Simulation summary

According to transition-state theory on CCSD(T)//PBE0-D3(BJ), the gas-phase reaction Be(NEtMe)2 → Be(NHMe)(NEtMe) + C2H4 (remark: not checked against measurements) has a log10 of the HPL rate constant k∞ in s⁻¹ at 200 °C of -19.0, a log10 of the HPL rate constant k∞ in s⁻¹ at 300 °C of -13.2 and a log10 of the HPL rate constant k∞ in s⁻¹ at 400 °C of -9.2.

According to ωB97M-V//ωB97X-D3(BJ), the gas-phase dissociation AlCl2(OtBu)⁺ → AlCl(OtBu) + Cl⁺ (remark: not checked against measurements) has a dissociation energy at 0 K of 8.47 eV.

At the r2SCAN+rVV10 level, (001)-oriented polar orthorhombic Hf0.5Zr0.5O2 (space group Pca2_1) between short-circuited titanium-terminated TiN(111) electrodes (8 cation planes thick, ordered alloy, rock-salt TiN strained to fit the film, abrupt single-domain model, polarization counted from cubic fluorite, with 1/6 O added for each outermost cation at its top interface, polarized away from the top interface, at the interface that the polarization points away from) (remark: not checked against measurements; the film became distorted at an interface) shows an interfacial Hf–Ti contact density (Hf in the film, Ti in the electrode) of 12.6 per nm², a closest Hf(film)···Ti(electrode) contact of 2.94 Å and an average Hf(film)–Ti(electrode) bond length of 3.42 Å.

At the LDA level, the 4-formula-unit SrTiO3 perovskite supercell with 1 Ba substituted for Sr ((001) film clamped to the lattice of SrRuO3, space group Pm) (remark: not checked against measurements; for one orientation of the dopants; its symmetry isn't settled) shows a ΔE_strain relative to the unstrained structure of 1.8 meV per formula unit, an average in-plane normal stress (positive in tension) of -1.3 GPa and a biaxial strain (positive = tensile) of -0.39 %.

According to PBEsol on rescaled r2SCAN geometries, a free-standing 0.63 nm thick (110) film of rhodium aluminide [Pm-3m, cubic] (3 atomic planes, ordered array of 8 H adatoms per nm² on the upper surface, at 300 K, current flow in the [001] direction) (remark: not checked against measurements) has a ballistic-limit G/W (chemical potential shift Δμ = -0.2 eV) of 6.49 G₀/nm, a ballistic-limit G/W (chemical potential shift Δμ = -0.1 eV) of 6.27 G₀/nm, a ballistic-limit G/W (chemical potential shift Δμ = +0.1 eV) of 6.05 G₀/nm and a ballistic-limit G/W (chemical potential shift Δμ = +0.2 eV) of 5.84 G₀/nm.

According to RPBE//rev-vdW-DF2, H2 adsorbed on the Mo(110) surface precovered with 1.8 × 10^14 CH2CHCH2/cm² (slab cell with a surface area of 1.12 nm²) (remark: the same calculation in rev-vdW-DF2 missed its lab check on clean surfaces) has an adsorption energy E_ads (negative = bound) of -0.16 eV.

According to LAK on r2SCAN geometries, an O atom (bonded to 1 In and 3 Zn; 2.74 Å from the defect) at interstitial H (charge -1; as H on metal; nearest metals Zn at 1.8 Å, In at 1.9 Å, Zn at 2.0 Å, Zn at 3.0 Å and In at 3.1 Å) in amorphous oxide of In and Zn in the atomic ratio 1:1 (remark: such values missed their lab check; a learned potential made the glass; it may ionize in a larger cell; usually not the lowest form at this charge; the sign means little, as η is near 1) has a ¹⁷O QCC (C_Q) of 2.29 MHz.

At the PBEsol (partly with r2SCAN force constants) + T-matrix and Boltzmann transport level, a magnesium substitutional on indium (Mg(In)) in zinc-blende indium arsenide (1×10²⁰ cm⁻³ of defects in the -1 charge state, neglecting phonon-carrier scattering) (remark: the same calculation in r2SCAN missed its lab check on dopants that give free carriers; the defect's scattering is probably a little low; the change in the bonds probably reaches beyond the atoms calculated; the host's gap nearly or wholly closes in this functional) shows a ⟨τph-def⁻¹⟩ at 0.5 THz of 0.094 ns⁻¹, a ⟨τph-def⁻¹⟩ at 1 THz of 2.9 ns⁻¹, a ⟨τph-def⁻¹⟩ at 1.5 THz of 30 ns⁻¹ and a ⟨τph-def⁻¹⟩ at 2 THz of 41 ns⁻¹.

According to RPBE on rescaled PBEsol geometries, the ruthenium aluminide (320) surface [Pm-3m, cubic] (off-axis (110), non-reconstructed, step termination of lowest PBEsol energy at midpoint μ, min. coordination 8 at Al, aluminum surplus of 0.5 atoms/period after accounting for bulk and terraces) (remark: not checked against measurements) has a surface energy γ (chemical potentials midway between the pure elements' limits) of 1.90 J/m2.

According to scalar-relativistic PBE0, a pair of neutral Be and Te atoms in vacuum (lowest state found, E(AB) − E(A) − E(B)) (remark: not checked against measurements) has a pair interaction energy at an interatomic distance of 0.125 Å of 9497.4 eV, a pair interaction energy at an interatomic distance of 0.15 Å of 6935.3 eV, a pair interaction energy at an interatomic distance of 0.2 Å of 4098.2 eV, a pair interaction energy at an interatomic distance of 0.25 Å of 2588.7 eV, a pair interaction energy at an interatomic distance of 0.3 Å of 1709.3 eV and a pair interaction energy at an interatomic distance of 0.35 Å of 1180.4 eV.

At the r2SCAN level, Ir-for-Ta substitution in amorphous TaC (avg. over sites) (remark: a learned potential made the glass) shows a Bader charge of Ir of -0.21 e, a volume assigned to iridium by Bader partitioning of the charge density of 18.1 Å3, a local moment on the Ir atom of 0.0 Bohr magnetons and a distance from Ir to its nearest neighbor of 2.10 Å.

According to scalar-relativistic r2SCAN, a pair of neutral Rh and In atoms in vacuum (lab energies for Rh on stationary In, classical scattering off the repulsive wall of the lowest electronic state found) (remark: not checked against measurements) has a −(1/N)(dE/dx)_n at E = 190 eV of 494 eV Å², a −(1/N)(dE/dx)_n at E = 569 eV of 954 eV Å², a −(1/N)(dE/dx)_n at E = 1896 eV of 1780 eV Å² and a −(1/N)(dE/dx)_n at E = 5689 eV of 2950 eV Å².

According to PBEsol ΔSCF on HSE06 geometries, a Si atom (bonded to 3 O at 1.63 to 1.64 Å and 1 Si at 2.30 Å; 1.4 Å from the defect's centre; 3.8 Å into the amorphous SiO2 from the interface) at an O vacancy (charge 0; 3.5 Å into the amorphous SiO2 from the interface) in a stack of m-HfO2(001)/a-SiO2 heterostructure (remark: atoms' shifts narrowly missed their lab check; one small model of the interface; the frozen core made Si's shifts 12% too large in test molecules) has a defect-induced shift in the Si 2p binding energy of the same atom of -0.60 eV, an initial-state Si 2p binding energy shift relative to the same atom in the defect-free structure of -0.15 eV and a final-state contribution to the Si 2p core-level shift relative to the same atom without the defect of -0.45 eV.

According to r2SCAN + Boltzmann transport with a constant mean free path, MgZn2-type Os2Zr (after r2SCAN structural relaxation) (remark: this method missed its lab check; the bands' parts of the mean Hall coefficient nearly cancel, so unequal scattering could change even its sign) has a 295 K Hall concentration (unsigned, from the mean Hall coefficient) of 4.02 ×10²² cm⁻³ and a μH(295 K) per nm of mean free path of 0.975 cm²/Vs.

At the LAK on r2SCAN geometries level, a Ga atom (bonded to 4 O at 1.84 to 1.90 Å) in amorphous In-Ga-Zn oxide (In:Ga:Zn = 2:2:1) (defect-free, quenched sample 3) (remark: such values missed their lab check; a learned potential made the glass; the sign means little, as η is near 1) shows a NQCC C_Q for Ga-71 of 13.0 MHz.

At the optB88-vdW//rev-vdW-DF2 level, cleavage of adsorbed cyclo[CH(SiH)CHCHCHCH] into adsorbed cyclopentadienyl and adsorbed SiH on the mixed Ni/Si-terminated NiSi(111) surface (remark: not checked against measurements) shows a reaction energy relative to isolated adsorbed species, without coadsorbate interactions of -0.91 eV.

At the optB88-vdW//r2SCAN+rVV10 level, MoCl5 adsorbed on a full inhibitor layer of benzotriazole (bound by benzotriazole + OH* → C6H4N3* + H2O; 3.6 per nm²) on a-Al2O3 slab with 7.2 surface OH per nm² (in-plane cell area 1.11 nm²) (remark: not checked against measurements; includes a rearrangement of the surface; one patch of a glass that a learned potential made; the slab has a lower form) shows an E_ads of the molecule (negative = bound) of -0.74 eV.

At the vdW-DF2 level, HNMe2 adsorbed on TiN(111), with a full layer of O in the places of the next N (adsorbed as the whole molecule, 1.08 per square nanometre) (remark: an idealized termination; a bond of the surface opens) shows a length of the shortest adsorbate-to-surface N-Ti bond of 2.18 Å.

At the RPBE on r2SCAN+rVV10 geometries level, one Sb atom on free-standing monolayer 1H-MoSe2 with one Mo vacancy (remark: the same calculation in r2SCAN+rVV10 missed its lab check) shows a maximum binding energy over all sites, relative to the free atom (positive = bound) of 3.09 eV and a lowest-energy-site energy with respect to an adatom on the pristine monolayer of -3.16 eV.

According to PBE0-D3(BJ), gaseous Hf(nPr)(OMe)3 has an electric dipole moment of 1.90 D, a HOMO eigenvalue of -6.61 eV, a computed HOMO-LUMO separation of 6.27 eV, a zero-point vibrational correction of 567.1 kJ mol⁻¹, a S°_298 of 575 J/(mol K) and a strongest infrared absorption peak, harmonic wavenumber of 1224 cm⁻¹.

According to transition-state theory on rev-vdW-DF2//r2SCAN+rVV10, the reaction Ru(chd)(CO)3 → Ru(chd)(CO)2* + CO (Ru(chd)(CO)3 = tricarbonyl(1,3-cyclohexadiene)ruthenium) on a-Ta2O5 slab with 4.7 surface OH per nm² (lateral cell area 1.27 nm², under 10 Pa of gas) (remark: this method missed its lab check on sticking probabilities; a lower path may exist; one patch of a glass that a learned potential made; the slab has a lower form) has an Arrhenius activation energy Ea with the adsorbed state as initial state, T = 250 °C of 1.59 eV, a log k (base 10, k in s⁻¹) for the surface reaction from the adsorbed state at 250 °C of -2.2, a decadic logarithm of the reverse reaction rate constant, k in s⁻¹, at 250 °C of 10.4 and a log10 of the reaction probability at 250 °C of -12.5.

At the r2SCAN level, an N vacancy with added 2 H near the interface of Si3N4 on Si(001) (0.1 Å into the Si from interface 1) (remark: one site in one model; not checked against measurements) shows a binding energy (positive if bound) relative to 2 separate atoms of interstitial H 4.3 Å into the amorphous Si3N4 (Fermi level at the VBM of Si) of 1.14 eV, a binding energy (positive if bound) relative to 2 separate atoms of interstitial H 4.3 Å into the amorphous Si3N4 (Fermi level at mid-gap of Si) of 1.77 eV and a binding energy (positive if bound) relative to 2 separate atoms of interstitial H 4.3 Å into the amorphous Si3N4 (Fermi level at the CBM of Si) of 2.33 eV.

According to r2SCAN molecular dynamics, one impact of a neutral 15 eV He atom on clean W(100) (projectile launched perpendicular to the surface, aimed to miss top-layer tungsten by 0.46 Å and tungsten 1.5 Å deep by 1.80 Å, 0 K substrate, depths taken from the highest host atom, negative above it) (remark: one trajectory, not a mean) has a distance from the projectile to the nearest atom at 0.5 fs of 3.50 Å, a distance from the projectile to the nearest atom at 2.9 fs of 2.86 Å, a distance from the projectile to the nearest atom at 5.3 fs of 2.22 Å, a distance from the projectile to the nearest atom at 7.8 fs of 1.59 Å, a distance from the projectile to the nearest atom at 10.5 fs of 1.13 Å and a distance from the projectile to the nearest atom at 11.9 fs of 1.24 Å.

According to binary-encounter-Bethe (BEB) theory on Hartree-Fock orbitals with an ωB97M-V threshold, gaseous Ti(C5Me5)(OMe) (name: methoxo(pentamethylcyclopentadienyl)titanium) (remark: not checked against measurements; Hartree-Fock's electronic state may differ from DFT's) has a total electron impact ionisation cross-section at 8 eV of 0.368 Å², a total electron impact ionisation cross-section at 10 eV of 1.41 Å², a total electron impact ionisation cross-section at 12 eV of 2.63 Å², a total electron impact ionisation cross-section at 15 eV of 5.09 Å², a total electron impact ionisation cross-section at 20 eV of 11.7 Å² and a total electron impact ionisation cross-section at 30 eV of 21.6 Å².

At the r2SCAN level, silicon carbide [F-43m, cubic] (shear plane (111), shear direction [-1-12], remaining stresses zero) shows a strain energy at 1.4% shear strain of 1.1 meV atom⁻¹, a strain energy at 3.5% shear strain of 6.8 meV atom⁻¹, a strain energy at 7% shear strain of 28.0 meV atom⁻¹, a strain energy at 10.5% shear strain of 64.8 meV atom⁻¹, a strain energy at 14% shear strain of 118.2 meV atom⁻¹ and a strain energy at 17.5% shear strain of 188.7 meV atom⁻¹.

At the ωB97X-D3(BJ) level, gaseous CH2FCH2F (name: 1,2-difluoroethane) shows a C–F bond length of 1.387 Å, a C–H bond length of 1.095 Å and a d(C–C) of 1.505 Å.

At the r2SCAN+rVV10 level, wurtzite AlN with B on 25% of the cation sites, with the dopants filling whole columns along c (stress-free, Al36B12N48 cell) shows a mean qB(Al) of 2.50 e, a mean qB(B) of 2.20 e and a mean qB(N) of -2.42 e.

According to PBEsol + SOC + Landauer transport, the Σ9(5 5 11)/(1 1 13)[1-10] asymmetric tilt GB in fcc Ir (remark: the same calculation in r2SCAN missed its lab check) has a RA product of 0.601 fΩ m², an electron reflection coefficient R (mean), (5 5 11) side incidence of 53.4 %, an electron reflection coefficient R (mean), (1 1 13) side incidence of 53.7 % and a Landauer G/A of 0.8907 ×10¹⁵ S/m².

At the rev-vdW-DF2 level, SiHBr3 adsorbed on Si-terminated t-WSi2(112) (remark: this method missed its lab check) shows an adsorption energy E_ads (negative = bound) of -0.51 eV and a formation energy taking HBr(g), SiH4(g) and H2(g) as reference states of -2.80 eV.

According to r2SCAN, an O atom (neighbours Ga at 1.80 Å (which has 4 O), In at 2.16 Å (5 O), In at 2.25 Å (4 O); 3.26 Å from the defect) at an O vacancy (charge +1; the missing O was bonded to 1 In and 2 Zn; nearest metals In at 1.9 Å, Zn at 2.4 Å, Zn at 2.7 Å, Ga at 3.2 Å and Ga at 3.4 Å) in InGaZnO4 (amorphous, low density, 4.75 g/cm³) (remark: a learned potential made the glass; this form is never the stable one in HSE06) has a s-projected atomic spin population (PAW sphere) of 0.007 electrons and a l = 1 projected spin population in the atom's PAW augmentation sphere of 0.053 electrons.

According to LAK on r2SCAN geometries, an O atom (bonded to 2 In and 1 Ga; 2.94 Å from the defect) at an O vacancy (charge +2; the missing O was bonded to 1 In and 2 Ga; nearest metals Ga at 2.3 Å, In at 2.5 Å, Ga at 2.6 Å, In at 3.1 Å and In at 3.6 Å) in amorphous In-Ga-Zn oxide (In:Ga:Zn = 2:1:1) (remark: such values missed their lab check; a learned potential made the glass) has a ¹⁷O QCC (C_Q) of 3.30 MHz.

At the r2SCAN level, a Zn atom (bonded to 4 O; 2.28 Å from the defect) at interstitial H (charge -1; as a hydroxyl; nearest metals Zn at 2.3 Å, Ga at 2.4 Å, Ga at 2.4 Å, In at 2.8 Å and In at 3.2 Å) in amorphous oxide with a metal composition of In:Ga:Zn = 1:3:2 (remark: such values missed their lab check; a learned potential made the glass; metals trap two of the electrons, and in HSE06 such forms are almost never as stable as charge +1; includes a lasting rearrangement of the glass) shows a ⁶⁷Zn quadrupole coupling C_Q (eQV_zz/h) of -26.6 MHz and a quadrupolar asymmetry of 0.83.